First-principles data

Task: estimate the harmonic transition-state theory on optB88-vdW//rev-vdW-DF2 result for the reaction Ti(C6H6)2* → Ti(C6H6)* + C6H6* on Si-terminated C54-TiSi2(111) precovered with 13.2 H per nm² (1.82 nm² cell) (remark: the same calculation in rev-vdW-DF2 missed its lab check on clean surfaces' barriers; the surface itself rearranges; the layer rearranges into a lower form than its reference; the layer has a lower arrangement that the search missed; counts from the reactant's rearranged layer; the search may have missed a lower arrangement of the layer; may include a further rebuilding of the surface; DFT didn't follow the whole path; the saddle is mainly another motion than the bond's breaking; may be too fast, as any rise to the separated fragments isn't counted).
Answer: log10 of the forward rate coefficient in s⁻¹ at 200 °C 4.6, log10 of the forward rate coefficient in s⁻¹ at 300 °C 5.8 and log10 of the forward rate coefficient in s⁻¹ at 400 °C 6.7

Task: estimate the r2SCAN molecular dynamics result for the recoil ejection of Si(OH) from the surface of Si0.5Ge0.5(100), with OH on each dimer's Si and H on its Ge, on alternate sides of the row (kick along the outward normal to the group Si(OH) as a whole, which has 3 Si-Ge bonds to the surface and whose Si lies 2.10 Å below the highest atom, 1.22 nm² cell at 0 K, one trajectory after a recoil of 7.605 eV).
Answer: sum of the sphere-projected local magnetic moments on the Si(OH) at 10.3 fs 0.00 μ_B, sum of the sphere-projected local magnetic moments on the Si(OH) at 19.3 fs 0.00 μ_B, sum of the sphere-projected local magnetic moments on the Si(OH) at 32.8 fs 0.00 μ_B, sum of the sphere-projected local magnetic moments on the Si(OH) at 47.8 fs 0.00 μ_B, sum of the sphere-projected local magnetic moments on the Si(OH) at 64.3 fs 0.00 μ_B and sum of the sphere-projected local magnetic moments on the Si(OH) at 83.8 fs 0.13 μ_B

Q: What does r2SCAN on HSE06 geometries give for Ta on Zr's site next to interstitial H in monoclinic ZrO2 (P21/c) (charge +1, spin 1/2, about C1 symmetry, nucleus: Zr with 7 O at 2.05 to 2.28 Å, 3.43 Å from the atom with the most spin) (remark: not checked against measurements; this charge is never the stable one)?
A: The quadrupole interaction constant eQV_zz/h for zirconium-91 is -25.0 MHz.

Task: estimate the HSE06 on r2SCAN+rVV10 geometries result for titanium-doped HfO2 in the polar Pca2_1 phase, Ti on 6.25% of cation sites (clamped to the polar phase's (001) plane at +1% biaxial strain, in its own lowest orientation, one quasi-random Hf30Ti2O64 cell) (remark: not checked against measurements).
Answer: calculated VBM–CBM gap (counting any defect levels) 4.69 eV

Q: What does RPBE//rev-vdW-DF2 give for the reaction Al(Me-amd)I* → Al(Me-amd)* + I* on Al/Cu-terminated η2-CuAl(001) (axes b < c < a) (Me-amd: N,N'-dimethylacetamidinate) (remark: this method puts whole depositions too far uphill)?
A: The reaction energy relative to isolated adsorbed species, without coadsorbate interactions is 0.77 eV.

Task: estimate the r2SCAN+rVV10 result for the band of the bend of OH bonded to Si (mixed with the motion of the slab's own bonds; the 3rd highest in wavenumber of 3 such; one mode per cell) at the reacting site before the step O-H* + SiMe3(NMe2) → O-SiMe2(NMe2)* + CH4 on amorphous SiO2 with a surface OH density of 4.1 nm⁻² (1.5 nm² cell) (remark: one small patch, and a learned potential made the glass; less sure, as it couples to atoms that were held).
Answer: contribution of the assigned motion to the band 69 %

Task: estimate the DD-r2SCAN result for vanadium substituting for Al in rhombohedral LaAlO3 (in its lowest form at each charge) (remark: rough, as the host's stress is far from linear; not checked against measurements).
Answer: d(E_T − E_V)/dp, +1/0 level 19 meV/GPa and d(E_C − E_T)/dp, +1/0 level -28 meV/GPa

Q: What does CCSD(T)//ωB97X-D3(BJ) give for the gas-phase ion-pair formation e⁻ + Nb(vinyl)Cl4 → NbCl4⁻ + C2H3⁺ + e⁻ (remark: not checked against measurements; a large triples correction)?
A: The thermochemical threshold at 0 K is 8.12 eV.

Q: What does harmonic transition-state theory on RPBE//rev-vdW-DF2 give for the reaction CoCp(CO)2* → Co(CO)2* + (Cp)* on Co/Si-terminated CoSi(100) precovered with 5.1 I per nm² (1.56 nm² cell) (remark: DFT didn't follow the whole path; may be too fast, as any rise to the separated fragments isn't counted; the reactant is unbound in this method, so this means little)?
A: The log10 of the forward rate coefficient in s⁻¹ at 200 °C is -2.5, the log10 of the forward rate coefficient in s⁻¹ at 300 °C is 0.2 and the log10 of the forward rate coefficient in s⁻¹ at 400 °C is 2.2.

Q: What does LAK on r2SCAN geometries give for a Zn atom (bonded to 4 O; 3.99 Å from the defect) at an O vacancy holding one H (charge +1; as H on metal; the missing O was bonded to 1 In and 2 Ga; nearest metals Ga at 2.0 Å, In at 2.1 Å, Ga at 2.2 Å, Ga at 3.1 Å and In at 3.6 Å) in a-InGaZnO (In:Ga:Zn = 1:4:1) (remark: such values missed their lab check; a learned potential made the glass)?
A: The ⁶⁷Zn NQCC (C_Q) is 18.4 MHz.

Task: estimate the r²SCAN result for a Ga atom (bonded to 5 O; 3.95 Å from the defect) at an O vacancy with one H 2.2 Å away (charge -1; as H on metal; the missing O was bonded to 2 Ga and 1 Zn; the metals nearest to the vacant site are Ga at 1.6 Å, Ga at 1.7 Å, Zn at 2.4 Å, Ga at 3.0 Å and Ga at 3.1 Å) in amorphous Ga-Zn oxide (Ga:Zn = 5:1) (remark: not checked against measurements; a learned potential made the glass; metals trap two of the electrons; without the cell's charged background, about 0.2 eV higher per unit of positive charge; with the core hole its sign may differ).
Answer: initial-state Ga 1s core-level shift (CLS) from the mean Ga binding energy in the defect-free film -0.40 eV and defect-induced initial-state shift in the Ga 1s binding energy of the same atom 0.01 eV

Task: estimate the RPBE//r2SCAN+rVV10 result for initially bare α-Al2O3(0001), after replacing 5.1 O per nm² by 2 Br each (1.37 nm² cell) (remark: a rebuilt layer, which a real surface needn't reach).
Answer: vacuum-level shift ΔE_vac from the unmodified surface, with the slab-interior potential as reference 3.66 eV